compound & space group & functional & remark & result \\
\hline
AlSb(BO$_{3}$)$_{2}$ & C2 & HSE06 & - & computed band gap E$_{g}$ 5.57 eV \\
Sr$_{3}$GeS$_{4}$ (100) surface & Pmn2$_{1}$ & r²SCAN+rVV10 & from the mean of two faces 1.2 eV apart & electron affinity at the semilocal level 1.81 eV; ionisation potential from a semi-local functional 4.14 eV \\